Simulation summary

gas-phase reaction PEt → P + Et by PBE0-D3(BJ) => DH_298 (bond dissociation enthalpy) 262.7 kJ mol⁻¹, entropy of reaction, ΔS<sub>rxn</sub> (T = 298 K, P = 1 bar) 132 J/(mol K)
zinc-blende gallium arsenide (#216), substitutional Br impurity at the As site by DD-RSH-CAM => Br–Ga nearest-neighbour bond length for charge +2 2.70 Å, Br displacement from the ideal lattice site, charge state +2 0.06 Å, Br–Ga nearest-neighbour bond length for charge 0 2.52 Å, Br displacement from the ideal lattice site, charge state 0 0.84 Å